- amorphous In-Ga-Zn oxide (In:Ga:Zn = 1:3:2), In atom (bonded to 5 O; 3.11 Å from the defect) at interstitial H (charge +1; as a hydroxyl; nearest metals Zn at 2.3 Å, In at 2.6 Å, Ga at 2.8 Å, Zn at 2.9 Å and Ga at 2.9 Å): HSE06 on r²SCAN geometries (remark: such values missed their lab check, which had only other elements; a learned potential made the glass; includes a lasting rearrangement of the glass; the sign means little, as η is near 1) ¹¹⁵In nuclear quadrupole coupling constant (C_Q) -258 MHz
- amorphous phase of In-Ga-Zn-O with 2:3:1 cation stoichiometry, In atom (bonded to 6 O; 2.41 Å from the defect) at an O vacancy holding one H (charge -1; as H on metal; the missing O was bonded to 3 In and 1 Ga; nearest metals Ga at 2.0 Å, In at 2.3 Å, In at 2.3 Å, In at 2.4 Å and Ga at 2.8 Å): DFT (r2SCAN) (remark: such values missed their lab check, which had only other elements; a learned potential made the glass; it may ionize in a larger cell; metals trap two of the electrons, and in HSE06 such forms are almost never as stable as charge +1; includes a lasting rearrangement of the glass) ¹¹⁵In nuclear quadrupole coupling constant (C_Q) 260 MHz, quadrupolar asymmetry parameter ηQ 0.52
- amorphous indium gallium oxide with an atomic In:Ga ratio of 1:2, In atom (bonded to 5 O; to 6 O without the defect; 3.99 Å from the defect) at interstitial H (charge -1; as H on metal; nearest metals Ga at 1.6 Å, In at 1.9 Å, Ga at 2.9 Å, Ga at 3.3 Å and In at 3.6 Å): DFT (r2SCAN) (remark: such values missed their lab check, which had only other elements; a learned potential made the glass; usually not the lowest form at this charge) ¹¹⁵In nuclear quadrupole coupling constant (C_Q) 162 MHz, quadrupolar asymmetry parameter ηQ 0.58
- amorphous In-Ga-Zn oxide (In:Ga:Zn = 4:1:1), In atom (bonded to 5 O at 2.01 to 2.19 Å), defect-free, quenched sample 7: r²SCAN with semicore states (remark: such values missed their lab check, which had only other elements; a learned potential made the glass) ¹¹⁵In nuclear quadrupole coupling constant (C_Q) 327 MHz